First-principles data

* ordered Sc0.5Ga0.5N [R-3m, rhombohedral]: DFT-PBE (remark: doubtful: it includes the strain energy of another functional's geometry) energy relative to the Fd-3m order -5.761 meV/atom